Computed values

monoclinic hafnium(IV) oxide (No. 14), (Ba$_\text{Hf}$ + Cu$_\text{i}$) complex, charge 0, spin 1/2, about C1 symmetry, nucleus: Ba with 7 O at 2.35 to 2.62 Å, part of the defect, 3.13 Å from the atom with the most spin by DD-PBE0 on HSE06 geometries -> local spin population from Voronoi analysis -0.001 electrons